Cu3Al (Pmmn)
functional: EAM (force field)
relative total energy (Pmmm phase taken as zero): 4.44 meV per atom

PbTlI₂Br (P4/mmm)
functional: AM05
remark: doubtful: it includes the strain energy of another functional's geometry
relative total energy (Pmmm phase taken as zero): 11.82 meV per atom